Simulation summary

With HSE06@PBE, we obtain for Mg2HgS2Se in Imm2, No. 44 a computed smallest valence-to-conduction band gap at the same k-point of 2.282 eV.
With WC, we obtain for CdNaHBr2 in Pmmm, No. 47 a hole effective mass mh* harmonically averaged over directions of 0.784 m_0.
With r²SCAN, we obtain for CuAu-I ordered InGaAs2 in P-4m2 a mean atomic volume of 25.5 A^3/atom.
With PET-MAD-S 1.6 (machine-learned potential), we obtain for Bi3Sb5 in Cm, No. 8 a mean atomic volume of 33.7 A^3/atom.
With PET-OMat-S (machine-learned potential), we obtain for MnCrEu2Sb4 in Imm2, No. 44 a lowest q = 0 optical phonon frequency ν_opt (minus sign if imaginary) of 23.94 cm-1.
Calculations on zinc tin trioxide in R3c, No. 161 (biaxially strained by -3.6% in the (0001) plane) with PW91 yield a hole effective mass mh* harmonically averaged over directions of 1.616 m_0.
Calculations on Ga4C in R-3m (-1% biaxial strain in the (0001) plane) with r²SCAN yield a lattice parameter along the a axis of 7.430 angstrom, a c lattice constant of 17.22 angstrom, a calculated density of 5.280 g/cm^3, a nearest-neighbor distance averaged over all atoms of 2.042 angstrom, a d_min(Ga–first shell) of 2.088 angstrom and a longest Ga bond length in the first coordination shell of 2.642 angstrom.
With LDA, we obtain for SbAlNP in P3m1 (remark: without LO-TO splitting) a maximum zone-center phonon frequency (no LO-TO splitting) of 610 cm-1.
With GGA-PBEsol, we obtain for Co3NiSiSn in P3m1, No. 156 a mean atomic volume of 11.9 A^3/atom.
Calculations on SnAlPr in I41md, No. 109 (biaxially strained by -1.5% in the (001) plane) with GGA-PBE yield an ε⊥ (normal to the (001) plane) of 1.095 %.
With PET-OMAD-S (machine-learned potential), we obtain for half-Heusler NbCoSb in F-43m (+1.6% biaxial strain in the (001) plane) (remark: without LO-TO splitting) a maximum zone-center phonon frequency (no LO-TO splitting) of 216 cm-1.
With HSE03, we obtain for a 2D sheet of MoWSe3Te a computed E_gap of 1.67 eV.
Calculations on BaAl2PbO6 in R32 with GGA-PBE yield a mean atomic volume of 11.7 A^3/atom.
Calculations on Nb2LiCsO6 in R32, No. 155 with MACE-MPA-0 (machine-learned potential) yield an E_f of -2.37 eV/atom.
With r²SCAN, we obtain for Ti2ZrN3 in C2/c, No. 15 a calculated density of 6.064 g/cm^3, a nearest-neighbor distance averaged over all atoms of 2.138 angstrom, a lattice parameter along the a axis of 5.354 angstrom, a b of 9.284 angstrom, a c lattice constant of 5.347 angstrom and an interaxial angle β in the conventional cell of 109.3 °.
With rigid-ion Morse (force field), we obtain for SnGe2SiO8 in C2/m, No. 12 (biaxially strained by +1% in the (001) plane) an elastic strain energy of 2.904 meV/atom and a half-trace of the in-plane stress tensor (compression negative) of 4.714 GPa.